CsLiHgTe2 (space group I-4m2) by PBEsol → wavenumber of the lowest-lying optical phonon at the Brillouin zone centre (negative if imaginary) 43.02 cm^-1
Sn3Ge12C (space group P3m1) by GFN1-xTB (tight binding) → atomic volume 24 A^3/atom
Ga6AlPSb6 (space group Imm2) by HSE06 → calculated direct band gap 0.935 eV, m_h* (harmonic average over directions) 0.202 m_e
Co3AuSn2 (space group P-3m1), spins alternating (11-20) planes by PBEsol → magnetic moment 0.0 Bohr magnetons per atom
Sc8Fe2InGa5 (space group I4/mmm) by PBEsol → average DOS within approximately ±0.4 eV of the Fermi level 0.519 states/eV per atom
MnNi2Li (space group Fm-3m) by WC → average Fermi velocity 2.793 10⁵ m/s, degree of spin polarisation around E_F 19.57 %, highest spin magnetic moment among all atomic sites 2.956 Bohr magnetons
Mg4Rh2CoAu (space group R-3m) by r2SCAN → average DOS within approximately ±0.2 eV of the Fermi level 0.329 states/eV per atom, degree of spin polarisation around E_F -20.24 %, highest spin magnetic moment among all atomic sites 1.521 Bohr magnetons
3R-tantalum(IV) sulfide, -0.5% biaxial strain in the (0001) plane by rev-vdW-DF2 → calculated band gap 0.0 eV